Calculated properties

stannite-type CZSiS, zinc antisite on the silicon site, Δμ at the growth limit of lowest defect ΔH_f | r²SCAN with HSE06 band edges (remark: further charges may be stable) | charge-state -1 formation energy (E_F at the VB maximum) 2.04 eV | charge-state -2 formation energy (E_F at the VB maximum) 3.34 eV